Simulation summary

compound & symmetry & case & functional & remark & result \\
\hline
15R-CSi & - & arsenic incorporated on the carbon sublattice (AsC) (site 2 of 5), site fraction 1/20 & DFT (PBEsol) & - & ΔE$_{sub}$ 3.86 eV \\
CGe$_4$Si$_2$Sn$_3$ & Imm2, orthorhombic & - & PET-OMat-S (machine-learned potential) & - & modulus of rigidity (Hill average) 39.02 GPa; VRH Young's modulus 96.80 GPa; maximum zone-centre vibrational frequency of the computational cell 715.3 cm^-1; formation energy referenced to the Imm2 phases of Si$_5$CGe$_4$ and Sn$_5$CGe$_4$ -15.81 meV/atom \\
ordered In$_{0.75}$Ga$_{0.25}$Se$_{0.5}$S$_{0.5}$ & P3m1, trigonal & aluminum incorporated on the gallium sublattice (AlGa), -3% biaxial strain in the (0001) plane, 1/4 doping & PET-OMat-S+D3(BJ) (machine-learned potential) & - & ΔE$_{sub}$ -0.24 eV \\
w-InN (10$\bar{1}$0) & - & 6.2 Å slab & DFT (PBE) & - & ionization potential 5.20 eV \\
RuPt & P-6m2 & (11-20) surface, 6.8 Å film & DFT (r2SCAN) & - & specific surface energy 2.47 J/m² \\
V2NbB2C & P-3m1 & - & DFT (PBE) & - & ΔE$_f$ -0.46 eV/atom \\
Ag$_2$AsKO$_4$ (1 0 0) & I$\bar{4}$2m, tetragonal & 14.7 Å slab & revPBE+D3(BJ) & - & conduction band minimum below the vacuum level 4.46 eV \\
S$_5$TeW$_3$ & Cm, monoclinic & - & PBE+D3(BJ) & - & electron band mass 0.49 m₀ \\
RuCo2 & P-3m1 & - & DFT-LDA & not the ground state & net magnetic moment μ 0.77 Bohr magnetons per atom \\
Cs$_2$F$_6$InSc & Fm$\bar{3}$m, cubic & - & DFT-LDA & doubtful: it includes the strain energy of another functional's geometry & ΔE$_f$ -3.25 eV/atom \\
YSc5N6 & Cmmm & (010) surface, 13.6 Å film & PET-MAD-S 1.6 (machine-learned potential) & - & specific surface energy 1.60 J/m² \\
ordered AlAs$_{0.5}$Sb$_{0.25}$P$_{0.25}$ & R3m, rhombohedral & neutral arsenic-site vacancy (VAs) (site 1 of 2), calculated in a cell of 32 atoms & DFT (PBE) & - & theoretical E$_{gap}$ (HOMO-LUMO) 0.000 eV \\
InGa3Al2N6 & P3m1 & C substituting for N (site 3 of 6), 1 in 18 & DFT (PBE) & - & lattice parameter along the a axis 3.237 Å; lattice parameter c 16.00 Å; avg. dopant–NN distance (4 neighbors) 2.074 Å; relative change in volume per atom 0.382 % \\
AlN & - & sheet & DFT-LDA & - & average in-plane Young's modulus of the sheet 115.4 N/m \\
ordered MgTe$_{0.5}$S$_{0.5}$ & P$\bar{4}$m2, tetragonal & - & DFT (PBE) & - & lattice parameter along the a axis 4.323 Å; lattice parameter c 6.046 Å \\
C$_5$Ta$_4$ (0 0 1) & I4/m, tetragonal & 8.8 Å slab & DFT (PBE) & - & mean nearest-neighbour distance 2.127 Å; vertical distance between the film's topmost and bottommost nuclei 7.009 Å; minimum distance between any two atoms 2.057 Å \\